Calculated properties

crystal & space group & theory & result \\
\hline
lithium strontium vanadium nitride (Li3SrVN3) & R-3, no. 148 & r²SCAN shifted to the HSE06 gap & direct-transition absorption onset at α = 1 × 10⁴ cm⁻¹ 3.47 eV; computed onset energy in excess of the band gap Eg 0.00 eV; direct-transition absorption onset at α = 10 × 10⁴ cm⁻¹ 3.56 eV; 589 nm absorption coefficient due to k-conserving transitions 0.00 per μm; maximum theoretical PV efficiency for a 0.5-micrometer-thick absorber (direct absorption only) 1.4 % \\
Fe3Rh4Sn & P4/mmm & r2SCAN & density of states at the Fermi energy including spin-orbit interaction 0.36 per eV per atom \\
sodium lithium aluminum fluoride (Na2LiAlF6) & P21/c, no. 14 & r2SCAN & slope of Eg versus pressure 103 meV/GPa; computed slope of Eg versus the natural logarithm of volume -6.78 eV; computed hydrostatic deformation potential of the lowest direct gap (dE/d ln V) -6.79 eV; bulk modulus 66.0 GPa \\
intermetallic Ti6Mn5Fe & Immm, no. 71 & r²SCAN + spin-orbit coupling & MCA constant 0.027 MJ/m³; magnetic anisotropy ΔE 0.0046 meV per magnetic atom; anisotropy field 0.20 T; κ (magnetic hardness) 0.55; theoretical maximum energy product 23 kJ/m³; spin part of the magnetisation 0.34 T \\
intermetallic Pd8CuGa2 & Immm, no. 71 & r2SCAN & 4d-projected electron count per Pd site in the occupied bands 9.3; centroid of the occupied Pd 4d PDOS (EF = 0) -2.59 eV; 3d-projected electron count per Cu site in the occupied bands 9.7; centroid of the occupied Cu 3d PDOS (EF = 0) -2.11 eV; 4s-projected electron count per Ga site in the occupied bands 1.1; centroid of the occupied Ga 4s PDOS (EF = 0) -7.05 eV \\
yttrium platinum arsenide (Y2Pt8As) & Amm2, no. 38 & r2SCAN & nearest-neighbour Pt–As distance 2.27 Å; shortest Pt–Pt bond length 2.64 Å; nearest-neighbour Y–Pt distance 2.94 Å \\
Y4As3Te & Pmmm & r²SCAN+rVV10 & nearest-neighbour Y–As distance 2.82 Å; nearest-neighbour Y–Te distance 2.95 Å \\
barium strontium indium oxide (Ba2SrInO) & P4/mmm, no. 123 & r²SCAN+rVV10 & logarithmic volume derivative of the magnetic moment 0.61; bulk modulus 38.3 GPa \\